DFT results

bcc W(100) with 8.1 O atoms per nm², deposited at random and annealed (mean of 2 samples, 161 Å² surface cell) was studied in DFT (r2SCAN) (remark: the bare face reconstructs in this cell), where its average interfacial W-O bond length (added atoms to substrate) equals 1.99 Å.